{"formula": "antifluorite Li2O", "xc": "DFT-PBEsol", "unit cell dimension a [angstrom]": 4.582, "density ρ [g cm⁻³]": 2.063, "average nearest-neighbor distance [angstrom]": 1.984, "minimum distance from Li to its nearest neighbors [angstrom]": 1.984, "longest Li–X distance (X = first-shell neighbor) [angstrom]": 1.984, "experimental value": "a = 4.628 Å (antifluorite), density 2.02 g/cm³ (cubic, 298 K)"}